DFT results

We ran AFQMC on the volume (with the RPA's size correction) on In2GeS in I-42d and found that its V_AFQMC is 27.18 A^3/atom, its AFQMC volume correction is -2.2 % and its B_AFQMC is 60 GPa. When Sc2TiO5 in Cmcm is calculated with AFQMC on the volume (with the RPA's size correction), the V_AFQMC is 12.43 A^3/atom, the AFQMC volume correction is -0.5 % and the B_AFQMC is 162 GPa. When rhombohedral Mg1 O3 Sn1 in No. 161 is calculated with AFQMC on the volume (with the RPA's size correction), the V_AFQMC is 11.07 A^3/atom, the AFQMC volume correction is -0.4 % and the B_AFQMC is 179.3 GPa.